clean (110) surface of molybdenum, surface Mo atom (bonded to 10 Mo, and to C of the adsorbate; level with the adsorbate-free surface's top heavy atom; one of 2 alike) beside the adsorbed product of the step GaMe3 → GaMe2* + Me*, θ = 0.89 nm⁻² by PBEsol ΔSCF on r2SCAN+rVV10 geometries (remark: its lab check passed, but had no case like this; the product may have lower forms) -> Mo 3d5/2 binding energy (referenced to the Fermi level, calibrated to one measured line) 227.74 eV, ΔBE(Mo 3d5/2) vs. the substrate peak -0.16 eV